DFT results

T′-phase La2CuO4 | r2SCAN meta-GGA | N(E) within ~0.2 eV of EF: 0.105 states/eV per atom
elpasolite Cs2NaYBr6 (Fm-3m), +0.8% equibiaxial strain in (001) | DFT (PBEsol) (remark: without LO-TO splitting) | highest-frequency Γ mode without LO–TO splitting: 203 cm-1